Computed values

Y₃C (Immm, orthorhombic) / r²SCAN+SOC / N(E) within ~0.2 eV of E_F: 1.142 states/eV per atom / average band velocity magnitude at E_F: 2.135 10⁵ m/s
Ni₂PtCo₃, slab cut parallel to the (100) plane, thickness ≈ 11 Å, indices referred to the ordered cell, Cu substituted for the outermost Ni / GGA-PBEsol / magnetic moment per atom: 1.08 μB/atom
AuSrAs (P6₃/mmc, hexagonal) / PET-MAD-S 1.6 (machine-learned potential) / average volume per atom: 24.7 Å3/atom
Ge₆C (C2/m, monoclinic), Sb at the Ge position (site 5 of 6), sublattice concentration 1/24 / HSE (remark: doubtful: it includes the strain energy of another functional's geometry) / substitutional energy: 0.91 eV
CuPt₆Cr (Fm3̄m, cubic), neutral antisite Cr on the Cu sublattice, 32-atom host supercell / r²SCAN / average nearest-neighbor outward relaxation at the defect site: 0.002 Å / maximum atomic displacement in the host lattice: 0.002 Å
ZnRhRuTi(1 1 0) (F4̄3m, cubic), 4.3 Å thick film / DFT-LDA / N(E) within ~0.2 eV of E_F: 1.009 states/eV per atom
Au₂MnMg, slab cut parallel to the (110) plane, t ≈ 9 Å, outermost Mg atoms replaced with Zn / HSE / magnetic moment per atom: 1.19 μB/atom
ZnRh₅Mo₄ (P4/mmm, tetragonal) / HISS / N(E) within ~0.2 eV of E_F: 0.402 states/eV per atom
Sn₃Fe₂V (Cmmm, orthorhombic) / PET-OMat-S (machine-learned potential) / heat of formation: 0.02 eV atom⁻¹
RhPdNiAl (F-43m), (110) surface, 6.3 Å film / TM / workfunction: 4.83 eV
TiHfN₂ (P6₃/mmc, hexagonal), neutral N interstitial, 32-atom host supercell / GGA-PBEsol / N(E) within ~0.4 eV of E_F: 0.182 states/eV per atom
GaIn₃As₄ (Pmm2, orthorhombic), Pb at the In position (site 2 of 2), sublattice concentration 1/12 / r²SCAN+rVV10+SOC (remark: doubtful: it includes the strain energy of another functional's geometry) / substitutional energy: 1.51 eV
Ni₂Co₃Fe(112̄0) (P3m1, trigonal), 6.1 Å thick film / HSE (remark: doubtful: it includes the strain energy of another functional's geometry) / surface energy per unit area: 1.80 J/m2
Nb₂YLaO₈ (I4̄, tetragonal) / SevenNet-l3i5 (machine-learned potential) / average volume per atom: 13.7 Å3/atom
Ru₂Ta(1 0 1) (I4₁/amd, tetragonal), 7.6 Å thick film / HSE (remark: doubtful: it includes the strain energy of another functional's geometry) / surface energy per unit area: 3.15 J/m2
Ir₅CrMo₂ (Amm2, orthorhombic), neutral antisite Mo on the Ir sublattice (site 2 of 3), 32-atom cell, μ_i = μ_i(pure element) / MS0 (remark: doubtful: it includes the strain energy of another functional's geometry) / formation energy E_f: 0.87 eV
YSbS₃(0 1 0) (P2₁/m, monoclinic), 12.2 Å thick film / BLYP / valence band maximum below the vacuum level: 4.61 eV
V₃N₂(0001) (R3̄c, rhombohedral), 7.1 Å thick film / PBEsol+DMFT / long-time d-shell moment in the paramagnet (maximum over sites): 0.363 Bohr magnetons / largest unscreened (instantaneous) d-shell local moment: 1.806 Bohr magnetons / effective mass enhancement: 1.397
SnZnCu₂S₄ (I4̄2m, tetragonal), Cr at the Zn position, sublattice concentration 1/5 / CAM-B3LYP / calculated widest band gap in the vicinity of the Fermi level: 3.728 eV / calculated E_gap (HOMO-LUMO): 3.728 eV / total spin magnetic moment of the cell: 4 Bohr magnetons / largest on-site spin moment: 3.460 Bohr magnetons
Ba₄BO₇ (P1, triclinic), distant pair / HSE (remark: doubtful: it includes the strain energy of another functional's geometry) / binding energy E_b of the defect pair (negative for attraction): -0.654 eV
KClF₂(112̄0) (R3̄m, rhombohedral), 10.8 Å thick film / DFT-LDA / electron affinity: 3.30 eV
BiYLa(1 0 0) (P4/nmm, tetragonal), 4.6 Å thick film / r²SCAN / average nearest-neighbor distance ⟨d_NN⟩: 3.256 Å / vertical distance between the film's topmost and bottommost nuclei: 2.488 Å / shortest interatomic distance d_min: 3.235 Å
ZnCuAgGeTe₄ (I4̄, tetragonal) / GGA-PBEsol / N(E) within ~0.4 eV of E_F: 0.195 states/eV per atom
PtTlAsO₆(112̄0) (P312, trigonal), 10.2 Å thick film / r²SCAN / valence band maximum below the vacuum level: 7.08 eV
WZnO₄ (P2/c, monoclinic), Sc at the Zn position, 25% Sc doping / GGA-PBEsol (remark: doubtful: the moment doesn't fit the electron count, so bands are partly filled on this k-mesh) / total spin magnetic moment of the cell: 0.771 Bohr magnetons / largest on-site spin moment: 0.108 Bohr magnetons
WC-type ZrSe(112̄0), 15.9 Å thick film / MS-PBEl (remark: doubtful: it includes the strain energy of another functional's geometry) / surface energy per unit area: 1.43 J/m2
Rb4KI5 (Immm), neutral I vacancy (site 3 of 3), 30-atom cell, from the pure elements / HSE / formation energy E_f: 3.82 eV
SnGa₂Au₅La (P4/mmm, tetragonal), neutral Sn vacancy, 36-atom cell, μ_i = μ_i(pure element) / mBEEF (remark: doubtful: it includes the strain energy of another functional's geometry) / formation energy E_f: 0.70 eV
InZnGeAs₃(0 1 0) (Cm, monoclinic), 6.1 Å thick film / r²SCAN / calculated band gap E_g: 0.41 eV
NiPt₉Ta₂ (P4/mmm, tetragonal), neutral antisite Pt on the Ta sublattice, 24-atom host supercell / GGA-PBEsol / N(E) within ~0.4 eV of E_F: 0.996 states/eV per atom / spin polarization near the Fermi level: -14.72 % / total spin magnetic moment of the cell: 2.499 Bohr magnetons / largest on-site spin moment: 0.824 Bohr magnetons
Sc5Al3 (I4/mmm), (100) surface, 8.7 Å film / PET-OMat-S (machine-learned potential) / surface energy per unit area: 1.12 J/m2
Sr3SSe2 (P-3m1), (11-20) surface, 10.8 Å film / r²SCAN+D3(BJ)-ATM / valence band maximum below the vacuum level: 4.18 eV